Task: estimate the r2SCAN meta-GGA result for H diffusion along the coincidence interface of Cu(111) with Ta-terminated WC-type TaN(0001) (matched at 4:3 surface cells, rotated by 30°, TaN strained by -0.6% and -0.6%) (remark: this method missed its lab check; an idealized interface).
Answer: energy of substitutional H above the most favourable H configuration there 0.58 eV and excess energy of H on an interstitial site over the most favorable H configuration there 0.00 eV

Task: estimate the r2SCAN meta-GGA result for hydrogen diffusing along a symmetric Σ3 (112)[1-10] tilt grain boundary in BCC molybdenum (remark: this method missed its lab check).
Answer: energy of substitutional H above the most favourable H configuration there 2.21 eV and excess energy of H on an interstitial site over the most favorable H configuration there 0.00 eV

Q: What does DFT (PBEsol) give for H diffusion in the fcc Ir matrix, away from grain boundaries (remark: the same calculation in r2SCAN missed its lab check)?
A: The energy of substitutional H above the most favourable H configuration there is 0.99 eV and the excess energy of H on an interstitial site over the most favorable H configuration there is 0.00 eV.

Task: estimate the RPBE result for H diffusion along the Σ13 (320)[001] symmetric tilt grain boundary in fcc Cu (remark: the same calculation in r2SCAN missed its lab check).
Answer: energy of substitutional H above the most favourable H configuration there 0.18 eV and excess energy of H on an interstitial site over the most favorable H configuration there 0.00 eV

Q: What does RPBE give for H diffusion along the Σ11 (113)[1-10] symmetric tilt grain boundary in fcc Ag (remark: the same calculation in r2SCAN missed its lab check)?
A: The energy of substitutional H above the most favourable H configuration there is 0.45 eV and the excess energy of H on an interstitial site over the most favorable H configuration there is 0.00 eV.

Task: estimate the r2SCAN meta-GGA result for hydrogen interfacial diffusion at the coincidence-lattice interface of Cu(111) against Al-terminated Al2O3(0001) in its α phase (matched at 13:4 surface cells, rotated by 13.9°, Al2O3 strained by -4.2% and -4.2%) (remark: this method missed its lab check; an idealized interface; the cell's two interfaces act on each other across the thin layer).
Answer: energy of substitutional H above the most favourable H configuration there 0.00 eV and excess energy of H on an interstitial site over the most favorable H configuration there 0.10 eV

Task: estimate the DFT (PBEsol) result for diffusion of H along the coincidence interface between Ir(111) and Ti-terminated TiN(111) (matched at 16:13 surface cells, rotated by 13.9°, TiN strained by 0.8% and 0.8%) (remark: the same calculation in r2SCAN missed its lab check; an idealized interface).
Answer: energy of substitutional H above the most favourable H configuration there 1.10 eV and excess energy of H on an interstitial site over the most favorable H configuration there 0.00 eV

Q: What does RPBE give for H grain-boundary diffusion in fcc Al along the Σ5 (210)[001] symmetric tilt boundary (remark: the same calculation in r2SCAN missed its lab check)?
A: The energy of substitutional H above the most favourable H configuration there is 0.23 eV and the excess energy of H on an interstitial site over the most favorable H configuration there is 0.00 eV.